crystal & symmetry & method & remark & computed energy gap [eV] & observed \\
\hline
Bi2Se3 & Fd-3m & DFT-HSE06 & - & 1.15 & Bi2Se3 (tetradymite, R-3m): band gap = 0.27 eV (298 K) \\
Li$_5$MgMnN$_4$ & Pmmn & r2SCANh & - & 1.61 & - \\
Cs2ErInBr6 & C2/c & DFT-HSE06 & 4f levels left out & 4.29 & - \\
SrMgIn$_2$O$_5$ & Pnnm & DFT-r2SCAN & - & 3.08 & - \\
CuFeInO4 & P2/m & HSE06+D3 & - & 2.91 & - \\
Li5NbO4 & P21/m & DFT-r2SCAN & - & 1.43 & - \\
Yb2MoN4 & Fd-3m & DFT-r2SCAN & - & 0.00 & - \\
RbZnSb & P$\bar{6}$m2 & G0W0 with spin-orbit coupling & - & 1.09 & - \\